CuPtSe4 in P2/m was studied in r2SCAN, where its resistivity times mean free path along worst axis equals 39.8 ×10⁻¹⁶ Ω m².
ScZrZnIn in No. 47 was studied in r2SCAN, where its states at the Fermi level equals 0.43 per eV per atom.
Within r2SCAN, Rb2SnTe3 in No. 2 is found to have a r2SCAN gap without the coupling of 1.36 eV.
Ba2AlGe2 in No. 72 was studied in r2SCAN, where its electrons per atom (filled shells, Ge 4p) equals 3.7 and its band centre from the Fermi level (filled shells, Ge 4p) equals -1.52 eV.
Within HSE06, Na2MnNpSe4 in P2/m is found to have a calculated least direct gap of 1.66 eV.
LiInMo2O8 in C2/c was studied in r2SCAN, where its formation energy equals -2.13 eV/atom.
Within r2SCAN, Sc4TiAl5 in No. 123 is found to have a volume of 18.6 Å³/atom.
Within r2SCAN+rVV10, FrNpBr6 in R-3m is found to have a volume of 37.5 Å³/atom.
NdCrTeO6 in No. 163 was studied in r2SCAN+U, where its electrons per atom (filled shells, Nd 5d) equals 1.0, its band centre from the valence band top (filled shells, Nd 5d) equals -3.73 eV, its electrons per atom (filled shells, Cr 3d) equals 4.1, its band centre from the valence band top (filled shells, Cr 3d) equals -1.90 eV, its electrons per atom (filled shells, Te 5s) equals 0.7 and its band centre from the valence band top (filled shells, Te 5s) equals -9.85 eV.
Within r2SCAN shifted to the HSE06 gap, RbCoTiSe3 in P21/m is found to have a refractive index at 589 nm (at 4° from a) of 2.73, a refractive index at 589 nm (nearly perpendicular to the ab plane) of 3.35 and a refractive index at 589 nm (along b) of 3.22.
Within r2SCAN, Ti3CSe3 in No. 11 is found to have a permittivity at 633 nm (ε1) of 8.2 and a permittivity at 633 nm (ε2) of 11.
Ru2MoSi in No. 123 was studied in r2SCAN, where its quadrupole coupling size (Mo) equals 2.79 MHz, its highest NQR line (Mo) equals 0.838 MHz, its field gradient Vzz (Si) equals -1.59 ×10²¹ V/m² and its field gradient's asymmetry (Si) equals 0.00.
Within r2SCAN, Ca3Ni2Ga4 in C2/m is found to have a field gradient Vzz (Ni) of -2.26 ×10²¹ V/m², a field gradient's asymmetry (Ni) of 0.65, a quadrupole coupling size (Ni) of 8.84 MHz and a highest NQR line (Ni) of 4.72 MHz.
Ba2SrSeO6 in Fm-3m was studied in r2SCAN, where its electron density of states mass equals 0.54 m_e, its effective density of conduction states at 300 K equals 9.9e+18 per cm³, its distance to the next conduction band equals 1.64 eV, its hole mass equals 2.9 m_e, its hole density of states mass equals 9.0 m_e and its effective density of valence states at 300 K equals 6.7e+20 per cm³.
Within r2SCAN+U, Ba3Sc2PuO9 in No. 164 is found to have a volume of 14.8 Å³/atom.
C30H32N6O2 in No. 2 was studied in r2SCAN+rVV10, where its field gradient Vzz (O) equals 17.5 ×10²¹ V/m², its field gradient's asymmetry (O) equals 0.66, its quadrupole coupling size (O) equals 10.8 MHz and its highest NQR line (O) equals 3.03 MHz.